Computed values

r²SCAN gives Li<sub>3</sub>Cl<sub>2</sub>I(110) surface (I4/mmm) (13.7 Å thick layer) (remark: doubtful) a ⟨d<sub>NN</sub>⟩ of 2.519 Å and a minimum interatomic distance of 2.372 Å.
PBEsol predicts that PrScAgZn(110) surface (P4mm) (4.7 Å thick layer) has a ⟨d<sub>NN</sub>⟩ of 2.765 Å, a slab thickness between the outermost nuclei of 2.407 Å and a minimum interatomic distance of 2.695 Å.
PBEsol gives rutile-type tungsten(IV) oxide(001) surface (9.3 Å thick layer) a ⟨d<sub>NN</sub>⟩ of 1.950 Å, a slab thickness between the outermost nuclei of 7.911 Å and a minimum interatomic distance of 1.914 Å.
PBEsol predicts that the (100) surface of Au3In (Pmmn) (9.4 Å film) has a ⟨d<sub>NN</sub>⟩ of 2.900 Å, a slab thickness between the outermost nuclei of 7.452 Å and a minimum interatomic distance of 2.884 Å.
PBE gives the (11-20) face of KSbO<sub>3</sub> (potassium metaantimonate) (R-3) (5.5 Å thick layer) a ⟨d<sub>NN</sub>⟩ of 2.080 Å, a slab thickness between the outermost nuclei of 5.369 Å and a minimum interatomic distance of 1.872 Å.
PBE predicts that wurtzite cuprous iodide(10-10) surface (11.1 Å thick layer) has a ⟨d<sub>NN</sub>⟩ of 2.585 Å, a slab thickness between the outermost nuclei of 8.971 Å and a minimum interatomic distance of 2.521 Å.
PBE+D3(BJ) gives a two-dimensional structure of CdI2-type titanium(IV) telluride (N = 3 layers) a ⟨d<sub>NN</sub>⟩ of 2.748 Å, a z<sub>max</sub> − z<sub>min</sub> of the atomic positions of 16.39 Å and an average layer-to-layer distance of 6.433 Å.
PBE gives PdNiGeSi(100) surface (Pmn2<sub>1</sub>) (10.1 Å thick layer) a ⟨d<sub>NN</sub>⟩ of 2.359 Å, a slab thickness between the outermost nuclei of 8.520 Å and a minimum interatomic distance of 2.215 Å.
PBE+D3(BJ) gives a two-dimensional structure of In<sub>2</sub>O<sub>2</sub>ClBr (Pmm2) (N = 2 layers) a ⟨d<sub>NN</sub>⟩ of 2.302 Å, a z<sub>max</sub> − z<sub>min</sub> of the atomic positions of 14.23 Å and an average layer-to-layer distance of 8.419 Å.
PBEsol predicts that a (100)-oriented film of SnSb (tin antimonide) (thickness ≈ 15 Å, Pb substituted for the outermost Sn) has a ⟨d<sub>NN</sub>⟩ of 3.022 Å, a z<sub>max</sub> − z<sub>min</sub> of the atomic positions of 12.06 Å and a distance from a substituent to the closest unsubstituted atom of the slab of 3.082 Å.
PBEsol predicts that the (111) surface of L12 TaCo3 (Pm-3m) (6.2 Å film) has a ⟨d<sub>NN</sub>⟩ of 2.487 Å, a slab thickness between the outermost nuclei of 4.056 Å and a minimum interatomic distance of 2.484 Å.
PBE predicts that the (010) surface of WMo (Cmmm) (6.7 Å film) has a ⟨d<sub>NN</sub>⟩ of 2.682 Å, a slab thickness between the outermost nuclei of 4.336 Å and a minimum interatomic distance of 2.680 Å.
r²SCAN predicts that ordered Sc<sub>0.5</sub>Al<sub>0.5</sub>N(010) surface (Pna2<sub>1</sub>) (3.4 Å thick layer) has a ⟨d<sub>NN</sub>⟩ of 1.842 Å, a slab thickness between the outermost nuclei of 1.790 Å and a minimum interatomic distance of 1.782 Å.
PBEsol predicts that NbVO<sub>5</sub>(010) surface (Cm) (3.7 Å thick layer) has a ⟨d<sub>NN</sub>⟩ of 1.734 Å, a slab thickness between the outermost nuclei of 2.680 Å and a minimum interatomic distance of 1.609 Å.
PBEsol gives alpha2-trititanium aluminide(0001) surface (11.5 Å thick layer) a ⟨d<sub>NN</sub>⟩ of 2.779 Å, a slab thickness between the outermost nuclei of 9.278 Å and a minimum interatomic distance of 2.761 Å.
PBE predicts that CuInSSe(010) surface (Cc) (8.1 Å thick layer) has a ⟨d<sub>NN</sub>⟩ of 2.361 Å, a slab thickness between the outermost nuclei of 6.421 Å and a minimum interatomic distance of 2.217 Å.